Within PET-OMAD-S (machine-learned potential), MgCdSTe in #160 (+2% biaxial strain in the (0001) plane) is found to have an energy difference ΔE with respect to the unstrained lattice of 6.006 meV/atom and an avg. in-plane stress (+ = tension) of 1.611 GPa.
two-layer pseudowollastonite (calcium metasilicate) in #15 (+2% biaxial strain in the (001) plane, other dimensions held) was studied in DFT (PBEsol), where its energy difference ΔE with respect to the unstrained lattice equals 5.321 meV/atom and its avg. in-plane stress (+ = tension) equals 3.102 GPa.
Within MACE-MPA-0 (machine-learned potential), rhombohedral nickel carbide (+2% uniaxial strain along [11-20]) is found to have an energy difference ΔE with respect to the unstrained lattice of 2.283 meV/atom and a longitudinal stress in uniaxial tension (+) or compression (−) of 3.716 GPa.
Within PET-OMat-S (machine-learned potential), zinc blende cadmium sulfide (+1% uniaxial strain along [001], other dimensions held) is found to have an energy difference ΔE with respect to the unstrained lattice of 0.576 meV/atom and a longitudinal stress in uniaxial tension (+) or compression (−) of 0.685 GPa.
RbCa2Cl5 in Immm (+1.2% shear strain between [010] and [100]) was studied in mBEEF, where its energy difference ΔE with respect to the unstrained lattice equals 0.035 meV/atom and its shear stress equals 0.056 GPa.
Within DFT (PBEsol), PbSnTeSe in #11 (+1.2% shear strain between [100] and [010]) is found to have an energy difference ΔE with respect to the unstrained lattice of 0.395 meV/atom and a shear stress of 0.355 GPa.
Cu4SnSiS6 in #8 (-1.2% biaxial strain in the (001) plane) was studied in PET-OMat-S (machine-learned potential), where its energy difference ΔE with respect to the unstrained lattice equals 2.173 meV/atom and its avg. in-plane stress (+ = tension) equals -1.563 GPa.
Within DFT (PBEsol), ordered AlP0.4As0.6 in #119 (+2% biaxial strain in the (110) plane) is found to have an energy difference ΔE with respect to the unstrained lattice of 5.986 meV/atom and an avg. in-plane stress (+ = tension) of 2.149 GPa.
Within PET-MAD-S 1.6 (machine-learned potential), 3C-silicon carbide in #216 (+1% biaxial strain in the (110) plane) is found to have an energy difference ΔE with respect to the unstrained lattice of 3.499 meV/atom and an avg. in-plane stress (+ = tension) of 5.192 GPa.
Sc3S2 in #166 (-1.2% uniaxial strain along [0001]) was studied in SevenNet-l3i5 (machine-learned potential), where its energy difference ΔE with respect to the unstrained lattice equals 0.786 meV/atom and its longitudinal stress in uniaxial tension (+) or compression (−) equals -1.076 GPa.
Within WC, CsInW2O8 in P-3m1 (-3% biaxial strain in the (10-10) plane, other dimensions held) is found to have an energy difference ΔE with respect to the unstrained lattice of 7.608 meV/atom and an avg. in-plane stress (+ = tension) of -2.153 GPa.
TiRhAs in #216 (-1% uniaxial strain along [111]) was studied in SCAN+rVV10, where its energy difference ΔE with respect to the unstrained lattice equals 0.884 meV/atom and its longitudinal stress in uniaxial tension (+) or compression (−) equals -2.018 GPa.
Pb2Sn2SSe3 in #25 (+0.75% uniaxial strain along [010]) was studied in r2SCAN+SOC, where its energy difference ΔE with respect to the unstrained lattice equals 0.556 meV/atom and its longitudinal stress in uniaxial tension (+) or compression (−) equals 0.851 GPa.
Within PET-OMat-S (machine-learned potential), B19 TiPt (+1.12% shear strain between [100] and [010]) is found to have an energy difference ΔE with respect to the unstrained lattice of 0.342 meV/atom and a shear stress of 0.637 GPa.
γ-SrRh2As2 (+3.6% uniaxial strain along [001], other dimensions held) was studied in CHGNet 0.3.0 (machine-learned potential), where its energy difference ΔE with respect to the unstrained lattice equals 3.779 meV/atom and its longitudinal stress in uniaxial tension (+) or compression (−) equals 1.635 GPa.
fergusonite lutetium niobate in #15 (+2% biaxial strain in the (001) plane, other dimensions held) was studied in PET-MAD-S 1.6 (machine-learned potential), where its energy difference ΔE with respect to the unstrained lattice equals 8.973 meV/atom and its avg. in-plane stress (+ = tension) equals 5.711 GPa.
Within DFT (PBEsol), zinc sulfide in #186 (+3% biaxial strain in the (0001) plane, other dimensions held) is found to have an energy difference ΔE with respect to the unstrained lattice of 19.10 meV/atom and an avg. in-plane stress (+ = tension) of 4.971 GPa.
antiperovskite Sr3SnO in Pm-3m (+1.6% uniaxial strain along [001]) was studied in PBEsol+D3, where its energy difference ΔE with respect to the unstrained lattice equals 1.973 meV/atom and its longitudinal stress in uniaxial tension (+) or compression (−) equals 1.509 GPa.
Within DFT (PBEsol), zinc-blende GaSb in F-43m (+2% biaxial strain in the (001) plane) is found to have an energy difference ΔE with respect to the unstrained lattice of 5.451 meV/atom and an avg. in-plane stress (+ = tension) of 1.535 GPa.
ordered InP0.75As0.25 in #156 (+0.8% uniaxial strain along [0001]) was studied in DFT (PBEsol), where its energy difference ΔE with respect to the unstrained lattice equals 0.561 meV/atom and its longitudinal stress in uniaxial tension (+) or compression (−) equals 0.865 GPa.
antimony pentoxide in #43 (+2% biaxial strain in the (001) plane, other dimensions held) was studied in DFT (r2SCAN), where its energy difference ΔE with respect to the unstrained lattice equals 6.801 meV/atom and its avg. in-plane stress (+ = tension) equals 3.755 GPa.
Within BEEF-vdW, GeSbSe3 in #148 (+1% uniaxial strain along [1-100]) is found to have an energy difference ΔE with respect to the unstrained lattice of 0.496 meV/atom and a longitudinal stress in uniaxial tension (+) or compression (−) of 0.485 GPa.
Within SOGGA, In2Ga3NAs4 in R3m (+3% biaxial strain in the (0001) plane) is found to have an energy difference ΔE with respect to the unstrained lattice of 16.94 meV/atom and an avg. in-plane stress (+ = tension) of 3.970 GPa.
ordered W0.5Mo0.5S2 in #187 (+4.5% biaxial strain in the (0001) plane, other dimensions held) was studied in GFN1-xTB (tight binding) (remark: doubtful: it relaxed to a cell whose proportions differ from the given one's by over 8%), where its energy difference ΔE with respect to the unstrained lattice equals 44.14 meV/atom and its avg. in-plane stress (+ = tension) equals 8.333 GPa.